Calculated properties

Within r2SCAN meta-GGA, ordered Sr₁.₅Ca₀.₅Zn (No. 99) is found to have a Drude plasma energy ħΩ_p of 3.14 eV, a root mean square (RMS) electron velocity on the Fermi surface of 5.22 ×10⁵ m/s, a ρ·λ of 28.8 ×10⁻¹⁶ Ω m², a lowest plasma frequency ωp of 2.25 eV, a largest principal plasma frequency of 3.50 eV and a ρλ product along the best axis of 23.1 ×10⁻¹⁶ Ω m².

Within r2SCAN meta-GGA, Cu₃Ga₃SiSe₈ (No. 81) is found to have a hole effective mass including the polaron correction of 1.0 m₀.

Within r²SCAN+rVV10, HgPuBr6 (C2/m) is found to have a mercury electric field gradient (Vzz) of 22.7 ×10²¹ V/m², an asymmetry parameter of the electric field gradient at Hg of 0.02, a magnitude of e²qQ/h at the Hg site of 212 MHz and a position of the highest-frequency peak in the mercury NQR spectrum of 106 MHz.

V2Ir3Pt (Cmmm) was studied in r2SCAN meta-GGA, where its platinum electric field gradient (Vzz) equals 5.63 ×10²¹ V/m² and its asymmetry parameter of the electric field gradient at Pt equals 0.09.

Within r2SCAN meta-GGA, dichromium trisulfide (Cr₂S₃) (No. 11) is found to have a Néel temperature TN of 122 K, a Weiss temperature θW of -20 K, a maximum magnon propagation speed of 8.2 km s⁻¹ and a smallest spin wave velocity of 1.5 km s⁻¹. In experiments on Cr2S3 (phase not stated), the Néel temperature is 120 K. In experiments on Cr2S3 (β, R-3), the Curie-Weiss temperature is -636 K.

Within DD-RSH-CAM, Br substituting for Se in RuPSe (No. 14) is found to have a (1+/0) charge transition level above the VBM of 0.17 eV, a (1+/0) charge transition level below the CBM of 0.46 eV, a (0/1-) charge transition level above the VBM of 0.44 eV and a (0/1-) charge transition level below the CBM of 0.19 eV.

A N-on-W antisite in ScWN₃ (No. 161) (equilibrated with the crystal's decomposition phases) was studied in r²SCAN with HSE06 band edges, where its formation energy in the +2 charge state with the Fermi level at the valence band maximum equals 2.03 eV, its formation energy in the +1 charge state with the Fermi level at the valence band maximum equals 3.24 eV and its formation energy in the -3 charge state with the Fermi level at the valence band maximum equals 10.46 eV.

La2NiRuO6 (P21/c) was studied in r²SCAN+U, where its root-mean-square displacement of lanthanum atoms along a at 298 K equals 0.077 Å, its rms displacement of La along the b axis at 298 K equals 0.080 Å, its rms vibrational amplitude of lanthanum in the c direction at 298 K equals 0.075 Å, its root-mean-square displacement of nickel atoms along a at 298 K equals 0.067 Å, its rms displacement of Ni along the b axis at 298 K equals 0.069 Å and its rms vibrational amplitude of nickel in the c direction at 298 K equals 0.067 Å.

TaPtCu (No. 187) was studied in r2SCAN meta-GGA, where its tantalum electric field gradient (Vzz) equals -1.48 ×10²¹ V/m², its magnitude of e²qQ/h at the Ta site equals 114 MHz, its position of the highest-frequency peak in the tantalum NQR spectrum equals 24.4 MHz, its platinum electric field gradient (Vzz) equals 6.61 ×10²¹ V/m² and its asymmetry parameter of the electric field gradient at Pt equals 0.00.

TiCu₂P (No. 141) was studied in r2SCAN meta-GGA, where its lowest-energy plasmon equals 18.88 eV and its hyperbolic bandwidth equals 0.00 eV.

Within r²SCAN with HSE06 band edges, a Mg-on-Nb antisite in Mg₂NbN₃ (No. 15) (growth conditions giving the lowest defect formation energy) is found to have a formation energy in the -2 charge state with the Fermi level at the valence band maximum of 5.50 eV and a formation energy in the -3 charge state with the Fermi level at the valence band maximum of 6.54 eV.

Within r²SCAN+U, Li₂NiAlO₄ (No. 10) is found to have a first-neighbor distance r(Ni–O) of 1.88 Å, a first-neighbor distance r(Al–O) of 1.90 Å and a first-neighbor distance r(Li–O) of 1.98 Å.

Within r2SCAN meta-GGA, LaYAu2Ga2 (P-3m1) is found to have a gold electric field gradient (Vzz) of 29.6 ×10²¹ V/m², an asymmetry parameter of the electric field gradient at Au of 0.00, a magnitude of e²qQ/h at the Au site of 391 MHz and a position of the highest-frequency peak in the gold NQR spectrum of 196 MHz.

Within r2SCAN meta-GGA, LaPt₂B (No. 180) is found to have an asymmetry parameter of the electric field gradient at La of 0.21, a platinum electric field gradient (Vzz) of 27.0 ×10²¹ V/m² and an asymmetry parameter of the electric field gradient at Pt of 0.57.

A neutral Ti-site vacancy in Ba₄Ti₁₁O₂₆ (No. 1) (1a site (0.12, 0.87, 0.32), Ti-rich conditions) was studied in r2SCAN meta-GGA, where its E_form equals 11.27 eV.

Within HSE06 hybrid DFT, Eu₃CrO₆ (No. 36) is found to have a calculated band-gap energy of 0.14 eV.